First-principles data

A surface O atom (bonded to Si, and to Sb of the adsorbate; 0.3 Å below the adsorbate-free surface's top heavy atom) beside the adsorbed product of the step O-SbCl2* + H → O-SbCl* + HCl (earlier: SbCl3 binds at O-H and loses Cl as HCl) on α-cristobalite SiO$_2$(101) surface with 4.9 single silanol groups per nm² (surface coverage 0.61 nm⁻²) was studied in r²SCAN ΔSCF on r²SCAN+rVV10 geometries (remark: its lab check passed, but had no case like this; the product may have lower forms), where its initial-state part of the O 1s shift (relative to the substrate's own line) equals -0.21 eV.